a-InGaZnO (In:Ga:Zn = 2:1:2), In atom (neighbours O at 2.05, 2.17, 2.17 and 2.28 Å; H at 1.77 Å; nearest metal Zn at 2.99 Å; 1.77 Å from the defect) at an O vacancy with one H 2.2 Å away (charge -1; as H on metal; the missing O was bonded to 3 In and 1 Ga; the metals nearest to the vacant site are Ga at 1.6 Å, In at 2.2 Å, In at 2.5 Å, In at 2.5 Å and Ga at 3.4 Å)
functional: DFT-r2SCAN
remark: not checked against measurements; a learned potential made the glass; it may ionize in a larger cell; metals trap two of the electrons, and in HSE06 such forms are almost never as stable as charge +1; without the cell's charged background, about 0.2 eV higher per unit of positive charge; with the core hole its sign may differ
initial-state In 1s binding energy relative to the average for indium in the defect-free film: 0.13 eV
initial-state ΔBE(In 1s) vs. the same atom without the defect: 0.52 eV

bond-breaking step CH<sub>3</sub>CH(CH<sub>3</sub>)OH* → CH<sub>3</sub>CH(CH<sub>3</sub>)O* + hydrogen adatom on ruthenium (0001) with a preadsorbed CO density of 9.8 nm⁻², slab cell with a surface area of 1.02 nm²
functional: RPBE//rev-vdW-DF2
remark: the barrier may be too high, as the path starts above the reactants' lowest state
coverage-induced shift of the transition-state energy from its clean-surface value, both relative to the gas phase: 0.95 eV

amorphous Ga<sub>2</sub>O<sub>3</sub>, Ga atom (neighbours O at 1.87, 1.93, 1.97 and 1.99 Å; H at 1.63 Å; nearest metal Ga at 3.02 Å; 1.63 Å from the defect) at interstitial H (charge -1; as H on metal; nearest metals Ga at 1.6 Å, Ga at 1.8 Å, Ga at 2.8 Å, Ga at 2.9 Å and Ga at 3.0 Å)
functional: DFT-r2SCAN
remark: not checked against measurements; a learned potential made the glass; usually not the lowest form at this charge; without the cell's charged background, about 0.2 eV higher per unit of positive charge; with the core hole its sign may differ
initial-state Ga 1s binding energy relative to the average for gallium in the defect-free film: -0.23 eV
initial-state ΔBE(Ga 1s) vs. the same atom without the defect: -0.26 eV

gaseous Fe(cod)⁺, quartet, cation of: (1,5-cyclooctadiene)iron
functional: ωB97X-D3(BJ)
distance from the Fe centre to the nearest ligand C atom: 2.143 Å
longest Fe–C distance from the central atom to a ligand: 2.163 Å

indium zinc oxide (amorphous, 1 In per 2 Zn), O atom (bonded to 2 In and 2 Zn at 1.90 to 2.26 Å), non-defective cell, melt-quench realization 4
functional: r²SCAN with semicore states
remark: such values missed their lab check; a learned potential made the glass
¹⁷O C_Q: 2.84 MHz

AlCl2F adsorbed on Al-terminated NiAl(100)
functional: detailed balance with unit sticking on r²SCAN+rVV10//rev-vdW-DF2
remark: the same calculation in rev-vdW-DF2 missed its lab check on binding energies
log10 of the thermal desorption rate constant k<sub>des</sub> in s⁻¹ at 200 °C: -14.1
log10 of the thermal desorption rate constant k<sub>des</sub> in s⁻¹ at 300 °C: -8.7
log10 of the thermal desorption rate constant k<sub>des</sub> in s⁻¹ at 400 °C: -5.0

SiC (F-43m), interstitial C at the Si core of the 90° Shockley partial, Burgers vector 1/6⟨112⟩, line along ⟨110⟩, glide plane (111), core structure: glide set, with the double-period reconstruction, one defect per 12.3 Å of line
functional: DFT-r2SCAN
remark: this method missed its lab check in Si
defect–dislocation binding energy at E<sub>F</sub> = E<sub>V</sub> + 0.52 eV, positive for attraction: 3.72 eV
defect–dislocation binding energy at E<sub>F</sub> = E<sub>V</sub> + 1.72 eV, positive for attraction: 4.28 eV

V_O defect in the vicinity of the interface between Al<sub>2</sub>O<sub>3</sub> and the As-terminated (001) surface of In<sub>0.5</sub>Ga<sub>0.5</sub>As, 3.0 Å into the amorphous Al2O3 from interface 2, the lower As-terminated (001) face of In0.5Ga0.5As against Al2O3, at a site bonded to 3 Al
functional: DFT-r2SCAN
remark: one site in one model; shallow levels aren't counted; includes a wider rearrangement of the stack
stable charge state for E<sub>F</sub> from E<sub>V</sub> to E<sub>C</sub> in In<sub>0.5</sub>Ga<sub>0.5</sub>As: 0.00 e

gas-phase dissociation PtMe3(NH2) → PtMe2(NH2) + CH3
functional: r²SCAN-D4//ωB97X-D3(BJ)
remark: not checked against measurements
bond dissociation energy (BDE) at 0 K: 1.83 eV

a free-standing (101) film of 6 cation layers cut from tetragonal (P42/nmc) Hf0.5Zr0.5O2, indexed on a 3.6 × 3.6 × 5.2 Å cell, Hf and Zr in alternate planes, 1×2 cell, bare, doped with 2 Y for Hf and 1 O vacancy per 90 Å² cell, dopants in the middle layers
functional: r²SCAN on r²SCAN+rVV10 geometries
remark: not checked against measurements; its sign can depend on which middle layer the dopants took
vacuum-level step of the doped film minus that of the undoped film (each as the originally higher-level face minus the other): 0.05 eV

indium gallium oxide (amorphous, 2 In per 1 Ga), O atom (bonded to 2 In and 1 Ga; 3.75 Å from the defect) at interstitial H (charge +1; as a hydroxyl; nearest metals Ga at 2.4 Å, In at 2.6 Å, Ga at 2.7 Å, In at 2.7 Å and Ga at 2.8 Å)
functional: HSE06 on r²SCAN geometries
remark: such values missed their lab check; a learned potential made the glass
¹⁷O C_Q: 4.98 MHz

Si<sub>0.5</sub>Ge<sub>0.5</sub>(100)(2×1) with one Cl per dimer atom, etch step Cl(g) → Cl (on the site's own Ge), with none of the surface's bonds parted, though Ge-Ge is stretched to 3.0 Å (the first reaction of Cl• near the Ge-Si dimer bond of (*Ge)2(*SiCl)GeCl), Ge site with starting neighbours Cl 2.16 Å, Ge 2.44 Å, Ge 2.45 Å, Si 2.47 Å, cell area 1.22 nm²
functional: rev-vdW-DF2//r²SCAN+rVV10
remark: r2SCAN+rVV10 missed its lab check on barriers; another bond may react more easily; its electronic state is in doubt; one random arrangement of the alloy; semilocal DFT tends to lower or remove radicals' barriers; the etchant has already bound at the start; the saddle may be that of another motion; without the halogen atom's spin-orbit coupling
transition-state energy relative to the separated reactants: -1.52 eV

gallium zinc oxide (amorphous, 1 Ga per 2 Zn), O atom (neighbours Ga at 1.86 Å (which has 4 O), Ga at 1.89 Å (3 O), Zn at 1.91 Å (3 O); 2.85 Å from the defect) at an O vacancy with one H 3.8 Å away (charge -1; as H on metal; the missing O was bonded to 2 Ga and 1 Zn; the metals nearest to the vacant site are Zn at 1.7 Å, Ga at 1.8 Å, Zn at 2.1 Å, Zn at 2.4 Å and Zn at 2.8 Å)
functional: DFT-r2SCAN
remark: not checked against measurements; a learned potential made the glass; metals trap two of the electrons, and in HSE06 such forms are almost never as stable as charge +1; without the cell's charged background, about 0.2 eV higher per unit of positive charge; with the core hole its sign may differ
initial-state O 1s binding energy relative to the average for oxygen in the defect-free film: 0.12 eV
initial-state ΔBE(O 1s) vs. the same atom without the defect: -0.41 eV

product complex of the gas-phase silylation Cu(dmap)2 + Si2H6 → Cu(SiH3)(dmap) + SiH3OCH(CH2N(CH3)2)(CH3), doublet; dmap: 1-dimethylamino-2-propoxide
functional: ωB97M-V//ωB97X-D3(BJ)
remark: not checked against measurements
enthalpy relative to the separated reactants at 298 K: -73.8 kJ/mol

the reaction N2O* → NO* + N* on Rh(111) precovered with 2.5 Me-amd per nm², 1.57 nm² cell, Me-amd: N,N'-dimethylacetamidinate
functional: optB88-vdW//rev-vdW-DF2
remark: not checked against measurements
ΔE<sub>rxn</sub> (species adsorbed separately): -1.73 eV

reactant complex of the gas-phase protolysis Pt(MeCp)(CH3)F2 + HF → Pt(MeCp)F3 + CH4, S = 0
functional: PBE0-D3(BJ)//ωB97X-D3(BJ)
remark: not checked against measurements
enthalpy relative to the separated reactants at 298 K: -66.7 kJ/mol